DFT results

[DFT (r2SCAN)] LaSe2F (P-1, No. 2): electron DOS effective mass = 1.3 m0, N_c at 300 K = 3.8e+19 cm^-3, energy separation to the next conduction band = 0.92 eV, effective mass (holes) = 1.7 m0, effective hole mass for density of states calculations = 1.8 m0, valence band effective density of states N_v at 300 K = 6.3e+19 cm^-3
[DFT (r2SCAN)] Na2Tc3O7 (P-1, No. 2): formation energy per atom = -1.7 eV atom⁻¹
[DFT (r2SCAN)] Rb2GeCl2F4 (C2/m, No. 12): average electron effective mass = 0.78 m0
[r2SCAN+U] PbMn(PO4)2 (C2/m, No. 12): C11 = 132 GPa, C12 = 63.4 GPa, C13 = 32.9 GPa, C22 = 256 GPa, C23 = 68.1 GPa, C33 = 137 GPa
[DFT (r2SCAN)] CaMg5P4 (P-3m1, No. 164): electron effective mass in the ab plane = 0.33 m0, electron effective mass along c = 15 m0
[DFT (r2SCAN)] LaRhAuGe2 (P4/nmm, No. 129): La 5d orbital occupancy per atom = 2.1, occupied La 5d band centre relative to E_F = -2.56 eV, La 4f orbital occupancy per atom = 0.2, occupied La 4f band centre relative to E_F = -1.87 eV, Rh 4d orbital occupancy per atom = 8.4, occupied Rh 4d band centre relative to E_F = -2.73 eV
[DFT (r2SCAN)] LaMnCoP2 (I-4m2, No. 119): Drude plasma frequency = 1.85 eV, Fermi velocity v_F (rms) = 2.05 ×10⁵ m/s, figure of merit ρ_0λ = 32.8 ×10⁻¹⁶ Ω m², smallest intraband plasma frequency = 1.60 eV, maximum Drude plasma frequency = 2.28 eV, electrical resistivity times electron mean free path (ρ·λ) for transport along the best axis = 22.9 ×10⁻¹⁶ Ω m²
[DFT (r2SCAN)] Hf3Co2Zn (P4/mmm, No. 123): density of states at the Fermi level = 0.35 per eV per atom